Simulation summary

HSE06 on r2SCAN geometries run on InGaZnO4 (R3m) with Hf on 11.1% of the Zn sites (1.4×10²¹ cm⁻³), crystal with Ga and Zn in separate layers, periodic array of neutral dopants, at the undoped r2SCAN lattice, no spin-orbit coupling (remark: this method missed its lab check) finished: rise of the absorption edge (undoped host with as many electrons in rigid bands) = 1.902 eV, optical effective mass (undoped host with as many electrons in rigid bands) = 0.619 m_e, unscreened plasma energy (undoped host with as many electrons in rigid bands) = 2.46 eV
r2SCAN-D4//ωB97X-D3(BJ) run on gas-phase dissociative ionization e⁻ + SiF(NMe2)3 → SiF(NMe2)2 + NMe2⁺ + 2 e⁻ (remark: not checked against measurements; a ground state's spin is unsure; the ion is taken intact, though it has a lower isomer) finished: thermochemical threshold energy at 0 K = 12.57 eV
r2SCAN run on bcc-Mo asymmetric 52.2° Σ75 (3 -4 0)/(2 -11 10) grain boundary with Cl impurities, lowest arrangement found, 1.34 solute atoms per nm² (remark: the solute changed the boundary's structure; a lower structure may exist) finished: shortest Cl-Mo distance = 2.35 Å, mean Bader charge of the Cl solute atoms = -0.77 e, mean Voronoi volume of the Cl solute atoms = 17.4 Å³
rev-vdW-DF2//r2SCAN+rVV10 run on amorphous HfO2 with 6.7 OH per nm², reaction HfCp2Me2 → Hf(C5H5)2Me* + Me* (HfCp2Me2 = bis(cyclopentadienyl)dimethylhafnium), 1.19 nm² cell (remark: not checked against measurements; one patch of a glass that a learned potential made) finished: reaction energy (from the separated reactants to the adsorbed products) = -0.71 eV
HSE06 on r2SCAN geometries (VASP) run on germanium in Fd-3m, no. 227, S_Ge at the (111) intrinsic stacking fault, charge 0 (remark: not checked against measurements; the reference site may not be converged; a lower structure may be missing) finished: segregation energy (on the site nearest the fault plane, negative if bound) = -0.280 eV
HSE06-D3(BJ)//r2SCAN+rVV10 run on Si(111) with one H bonded to every outermost Si atom, etch step (*Si)3SiH + HBr(g) → (*Si)2SiHBr + *SiH (HBr breaking the Si-Si back bond), 1.15 nm² cell (remark: not checked against measurements) finished: adsorption energy before reaction (negative if bound) = -0.20 eV, reaction energy (from the separated reactants to the product) = -0.08 eV
PBEsol ΔSCF on r2SCAN+rVV10 geometries run on clean TiN(100), C atom (in C2H6N; bonded to 3 H and N; one of 2 alike) of the adsorbed product of the step SiMe3(NMe2) → SiMe3* + NMe2*, coverage 0.86 per nm² (remark: its lab check passed, but had no case like this; the product may have lower forms; the hole is probably overscreened in this small cell) finished: core-level C 1s binding energy (from the Fermi level, calibrated to one measured line) = 286.09 eV
RPBE run on tantalum nitride in P-6m2, no. 187, WC-type structure, under a constant hydrostatic tension of 2 GPa, in tension along [0001], other stresses relaxed, stress and strain counted from the hydrostatic state (remark: not checked against measurements; in r2SCAN an instability sets in before the peak) finished: ideal tensile strength (first peak of the true stress) = 102.1 GPa, engineering tensile strain at the peak stress = 30 %
r2SCAN+rVV10 run on α-cristobalite SiO2(101) with 4.9 F per nm², etch step (*O)2SiF2 + CH3F(g) → (*O)SiF3 + *OCH3 (CH3F breaking the Si-O back bond; once the site has reacted with 1 HF), 1.63 nm² cell (remark: this method missed its lab check on barriers) finished: activation barrier (from the adsorbed state) = 2.58 eV, transition-state energy (relative to the separated reactants) = 2.28 eV, reverse barrier = 2.67 eV, overall barrier (largest rise from any state to a later one) = 2.58 eV
DD-RSH-CAM run on tetragonal barium titanate, W at the Ti position (W_Ti) (remark: the perfect host is probably unstable at 0 K) finished: emission width at 300 K (hole capture at charge +1) = 0.74 eV
ωB97M-V/SMD//B3LYP-D4 run on Si-Si bond-breaking attack of OH⁻(aq) on the SiH2(OH)-Si(SiH3)3 cluster model of silicon, 3 further explicit waters, etchant at 1 mol/L, associative path (remark: this method missed its lab check; the change with temperature is unreliable) finished: Gibbs energy barrier at 80 °C (largest rise from the reactants or any minimum reached first) = 61.2 kJ/mol, log10 of the Eyring rate per bond in s⁻¹ (80 °C, 1 mol/L of etchant) = 3.8
r2SCAN+rVV10 run on Mo(CO)6 adsorbed at the bare (111) facet of Cu2O, coverage 0.81 per nm², intact (remark: partly dissociated, with a bond stretched by over 18%; a bond of the surface opens) finished: shortest bond from adsorbate Mo to surface Cu = 2.77 Å, shortest bond from adsorbate O to surface Cu = 2.02 Å, shortest bond from adsorbate C to surface Cu = 1.98 Å, shortest bond from adsorbate C to surface O = 1.32 Å, largest change in Mo-C bond length on adsorption = 0.378 Å, largest change in C-O bond length on adsorption = 0.124 Å